When Nd₂InGe₂ in P4/mbm, #127 is calculated with DFT-r2SCAN (remark: 4f moments left out), the magnetic moment is 0.00 μB per atom.
When KSeH in P2$_{1}$/m is calculated with r2SCAN+rVV10, the magnetic moment is 0.00 μB per atom.
When VLaO$_{2}$N in P2$_{1}$2$_{1}$2$_{1}$ is calculated with DFT-r2SCAN, the magnetic moment is 0.00 μB per atom.
We ran r2SCAN+rVV10 on SnAsPS in Pmn2$_{1}$ and found that its magnetic moment is 0.00 μB per atom.
We ran DFT-r2SCAN on BeMnSi in P4/nmm and found that its magnetic moment is 0.00 μB per atom.
We ran DFT-r2SCAN on Ba2GaNbO6 in Fm-3m and found that its magnetic moment is 0.00 μB per atom.
When Cr6Be7 in R-3m is calculated with DFT-PBE, the magnetic moment is 0.00 μB per atom.
When OsMg$_{3}$H$_{6}$ in P6$_{3}$/mmc is calculated with DFT-r2SCAN, the magnetic moment is 0.00 μB per atom.
When Ca4Ag4Al in I4/mmm is calculated with DFT-PBEsol, the magnetic moment is 0.00 μB per atom.
We ran DFT-PBE on MoKF$_{4}$ in P4/mbm and found that its magnetic moment is 0.00 μB per atom.
When MnLiKTe$_{2}$ in I$\bar{4}$m2 is calculated with r2SCAN+rVV10, the magnetic moment is 0.00 μB per atom.
We ran DFT-r2SCAN on UTlO$_{3}$ in Pm$\bar{3}$m and found that its magnetic moment is 0.00 μB per atom.